Q: What does r²SCAN give for Mg3S2Se in Cm?
A: The ΔEf is -1.59 eV/atom.

Q: What does PBE+U give for La3Ni5HfO14 in P321?
A: The unit cell dimension a is 8.306 Å and the unit-cell parameter c is 5.165 Å.